First-principles data

GGA-PBEsol gives a kink in the [1-11]-directed step bounding the (110) terrace of W (Im-3m, cubic) (7-fold coordinated W site (neighbors within 3.28 Å) on vicinal (17 14 -5) with 9.2 Å wide terraces and a kink–kink distance of 11.8 Å, no reconstruction) an outward displacement from the bulk position normal to the vicinal surface of -0.24 Å, a mean bond strain with respect to the bulk crystal of -4.1 % and an εd − EF (occupied states only) of -2.16 eV.